First-principles data

| crystal | symmetry | system | functional | Néel temperature T_N from a fit to HSE06 energies of magnetic orderings [K] |
|---|---|---|---|---|
| MnTcO3 (manganese technetium oxide) | R3c | transition: Néel | HSE06 fit to orders, Monte Carlo | 343 |
| CrSi2O5 | C2/m | transition: Néel | HSE06 fit to orders, Monte Carlo | 121 |